DFT results

crystal; symmetry; functional; result
Hf2FeIr; P4/mmm; DFT-r2SCAN; "length of lattice vector a 4.549 Å; c 3.230 Å"
La6IrSn2; P-62m; r²SCAN+SOC; calculated band gap 0.00 eV